DFT results

rhombohedral Bi₂GeSe₄ (No. 166) | r²SCAN+D4 | density: 6.98 g/cm³ | energy above competing phases: 28 meV/atom
alpha-P3N5 (C2/c), no spin | r²SCAN+rVV10 | density: 2.76 g/cm³ | cohesive energy: 4.79 eV/atom [measured: P3N5 (γ, Imm2): density = 3.65 g/cm³]
triclinic HfCu₂O₄ (No. 2) | r2SCAN | net magnetic moment: 0.00 μB per atom
ErYO2(SeO4) (C2/c) | r²SCAN+rVV10 | density: 6.41 g/cm³ | energy above competing phases: 18 meV/atom
cubic WZr₃N₆ (110) (No. 206) | r2SCAN | surface energy: 1.46 J/m²
tetragonal Al₂Co (No. 139) | r2SCAN | density: 4.22 g/cm³ | cohesive energy: 4.23 eV/atom | states at Fermi level: 0.318 per eV per atom
FeSbO3 (R-3) | r²SCAN+U+rVV10 | volume: 15.0 Å³ per atom
rhombohedral NaClF₂ (No. 166) | r2SCAN | density: 2.39 g/cm³ | energy above competing phases: 9 meV/atom | cohesive energy: 2.77 eV/atom
tetragonal Hg₂CuPt₂ (No. 139) | r2SCAN | net magnetic moment: 0.00 μB per atom
cubic Li₇NaI₈ (311) (No. 225) | r2SCAN | surface energy: 0.17 J/m²
LiFe6Ge4 (R-3m), (01-12) surface | r2SCAN | surface energy: 1.34 J/m²
CoSbF6 (P21) | r²SCAN+U+rVV10 | volume: 13.6 Å³ per atom
Be37Si5P26 (C222) | r2SCAN | density: 2.28 g/cm³ | energy above competing phases: 45 meV/atom | cohesive energy: 3.99 eV/atom
monoclinic HgGe₂Bi₂ (No. 12) | r²SCAN+rVV10 | density: 8.70 g/cm³ | energy above competing phases: 51 meV/atom | cohesive energy: 2.74 eV/atom | states at Fermi level: 0.10 per eV per atom
Li2Mn2GaTe5 (P21), (20-1) surface | r2SCAN | surface energy: 0.30 J/m²
antiperovskite Li₃OBr (No. 221) | r2SCAN | calculated band gap: 5.17 eV
MoMnGe (Pnma) | r2SCAN | volume: 14.6 Å³ per atom
TaGa2Ge2 (I4/mmm) | r2SCAN | net magnetic moment: 0.00 μB per atom
rhombohedral ScKO₂ (No. 166) | r2SCAN | calculated least direct gap: 4.66 eV
monoclinic WZnO₄ (010) | r2SCAN | ionization potential: 7.46 eV
orthorhombic CoSrSb₂S₅ (No. 19) | r2SCAN | largest atomic moment: 2.41 μB | magnetisation: 0.00 T | lead of parallel spins over the best other order: -28 meV per magnetic atom
orthorhombic PtNiCo₂ (No. 40) | r²SCAN+DMFT at 600 K with a fixed double counting, paramagnetic | paramagnet's gap by DMFT: 0.0 eV | largest instantaneous local moment along one axis by DMFT: 1.65 μB | paramagnet's largest lasting local moment along one axis by DMFT: 0.90 μB
rhombohedral Ga₃BeCu₄Sc₄Li₃ (No. 160) | r2SCAN | density: 4.94 g/cm³ | cohesive energy: 3.58 eV/atom | states at Fermi level: 0.513 per eV per atom
Sr2FeCrO5 (Ima2) | r²SCAN+U | volume: 13.3 Å³ per atom